First-principles data

Bi5Ir2O12 (C2/m) by DFT (r2SCAN) → theoretical band-gap energy (incl. SOC) 0.00 eV
Ba3LaIr2O9 (C2/c) by DFT (r2SCAN) → theoretical band-gap energy (incl. SOC) 0.00 eV
YxBi1−xVO4 (x = 0.25) (I41/amd), random substitutional alloy by hybrid DFT (HSE06) → theoretical band-gap energy (incl. SOC) 3.83 eV, theoretical band-gap bowing 1.11 eV, bowing parameter with spin-orbit coupling 1.31 eV
InxAl1−xN (x = 0.883) (P63mc), random substitutional alloy by hybrid DFT (HSE06) → theoretical band-gap energy (incl. SOC) 1.07 eV, theoretical band-gap bowing 1.73 eV
Ba6Au3In (P21/m) by DFT (r2SCAN) → theoretical band-gap energy (incl. SOC) 0.00 eV
(InxGa1−x)2O3 (x = 0.104) (R-3c), random substitutional alloy by hybrid DFT (HSE06) → theoretical band-gap energy (incl. SOC) 4.23 eV, theoretical direct band gap 4.55 eV, theoretical band-gap bowing 2.06 eV
Al3.5B0.5C3 (R-3m), random substitutional alloy by hybrid DFT (HSE06) → theoretical band-gap energy (incl. SOC) 2.16 eV
(GaxAl1−x)2O3 (x = 0.896) (C2/m), random substitutional alloy by hybrid DFT (HSE06) → theoretical band-gap energy (incl. SOC) 4.37 eV, theoretical direct band gap 4.39 eV, theoretical band-gap bowing 0.68 eV
In2Se2.778O0.222 (P61), random alloy by hybrid DFT (HSE06) → theoretical band-gap energy (incl. SOC) 1.75 eV
SrZrxSn1−xO3 (x = 0.125) (I4/mcm), random substitutional alloy by hybrid DFT (HSE06) (remark: The cell didn't keep the structure that is given, since the atoms of one kind of site moved 0.38 Å together and its atoms lie 0.29 Å (rms) from their sites, so its values are those of a distorted form) → theoretical band-gap energy (incl. SOC) 3.91 eV, theoretical direct band gap 4.09 eV
CaAl2Ga2O7 (C2/c), random substitutional alloy by hybrid DFT (HSE06) → theoretical band-gap energy (incl. SOC) 5.06 eV, theoretical band-gap bowing 0.38 eV
AgGaxAl1−xO2 (x = 0.1) (R-3m), random substitutional alloy by hybrid DFT (HSE06) → theoretical band-gap energy (incl. SOC) 2.72 eV, theoretical minimum direct band gap over the sampled k-points 4.16 eV, theoretical band-gap bowing -0.09 eV
Cu0.65Ag0.35GaTe2 (I-42d), random alloy by hybrid DFT (HSE06) → theoretical band-gap energy (incl. SOC) 1.11 eV, theoretical band-gap bowing 0.21 eV
AgAl0.625Ga0.375Se2 (I-42d), random alloy by hybrid DFT (HSE06) → theoretical band-gap energy (incl. SOC) 1.89 eV, theoretical band-gap bowing 0.20 eV
InTa0.25Nb0.75O4 (P2/c), random alloy by hybrid DFT (HSE06) → theoretical band-gap energy (incl. SOC) 4.88 eV, theoretical direct band gap 5.02 eV, theoretical band-gap bowing 0.33 eV
Cd0.75Zn0.25Se (P63mc), random alloy by hybrid DFT (HSE06) → theoretical band-gap energy (incl. SOC) 1.62 eV, theoretical band-gap bowing 0.40 eV